Calculated properties

crystal	system	theory	remark	Hirshfeld spin population of the CO ligand	Hirshfeld spin population on the dinitrogen ligand
gaseous MnCp(CO)(N2)	name: carbonyl(cyclopentadienyl)(dinitrogen)manganese	ωB97X-D3(BJ)	a ground state's spin is unsure	-0.04	0.06